[TaOF2(OH)2(H2O)]⁻ in aqueous solution, octahedral, singlet by B3LYP-D4/C-PCM with 12 explicit outer waters => mean length of the Ta–F bonds 1.994 Å, mean Ta–oxo bond distance 1.792 Å, mean Ta–O(hydroxido) bond length 1.990 Å, mean bond length ⟨Ta–Ow⟩ 2.321 Å, hydrogen-bond number NHB (donor: solute, acceptor: outer waters) 4, number of H-bonds accepted from outer-shell waters 6